Computed values

amorphous indium zinc oxide with an atomic In:Zn ratio of 2:1, O atom (bonded to 4 In at 2.11 to 2.29 Å), sample 2, generated by quenching, no defect introduced / r²SCAN with semicore states (remark: such values missed their lab check; a learned potential made the glass) / nuclear quadrupole coupling constant C_Q of ¹⁷O: -1.73 MHz
Si [Fd-3m], ordered alloy with Al on 1 of 16 Si sites, neutral Si15Al cell of symmetry F-43m, in tension along [111], other stresses relaxed / RPBE (remark: not checked against measurements; earlier instabilities weren't tested) / ideal strength in tension (first peak of the true stress vs. strain curve): 17.5 GPa / engineering tensile strain at peak stress: 18.6 % / ideal tensile strength change (σ_alloy − σ_host)/σ_host: -4.9 %